DFT results

Q: What does PBE+D3(BJ) give for simple cubic Bi (remark: doubtful)?
A: The density of states N(E) averaged over approximately E_F ± 0.4 eV is 0.638 states/eV per atom.

Task: estimate the rev-vdW-DF2 result for ordered NbS₁.₂₅Se₀.₇₅ (#156) (biaxially strained by +3% in the (0001) plane) (remark: doubtful).
Answer: density of states N(E) averaged over approximately E_F ± 0.4 eV 0.722 states/eV per atom

Q: What does DFT (PBE) give for tungsten molybdenum nitride (W₅MoN₆) (#156) (shear strain of +3.38% between the [0001] and [11̄00] directions)?
A: The density of states N(E) averaged over approximately E_F ± 0.4 eV is 0.656 states/eV per atom.

Task: estimate the DFT (PBEsol) result for Pt2In3Al (Cmmm) (-3% biaxial strain in the (001) plane).
Answer: density of states N(E) averaged over approximately E_F ± 0.4 eV 0.369 states/eV per atom and direction-averaged in-plane stress σ_ip (positive for tension) -5.307 GPa

Task: estimate the r2SCAN+rVV10 result for tantalum niobium vanadium carbide (Ta₄NbV₃C₄) (#6).
Answer: density of states N(E) averaged over approximately E_F ± 0.4 eV 0.390 states/eV per atom

Task: estimate the PBE+D3(BJ) result for calcium mercury copper oxide (Ca₃HgCu₂O₆) (#10).
Answer: density of states N(E) averaged over approximately E_F ± 0.4 eV 0.144 states/eV per atom

Q: What does vdW-DF-cx give for molybdenum carbide (Mo₆C₅) (#12) (+2% uniaxial deformation along [100])?
A: The density of states N(E) averaged over approximately E_F ± 0.4 eV is 0.588 states/eV per atom.

Q: What does DFT (PBEsol) give for Ta2NbN3 (P-62m) (+1% uniaxial strain along [0001])?
A: The density of states N(E) averaged over approximately E_F ± 0.4 eV is 0.112 states/eV per atom, the energy relative to the unstrained structure is 2.094 meV per atom and the stress along the uniaxial loading direction (positive for tension) is 5.980 GPa.